According to EAM (force field), PtMo2W (No. 131) (remark: without LO-TO splitting) has a highest optical phonon frequency at Γ of 342 1/cm.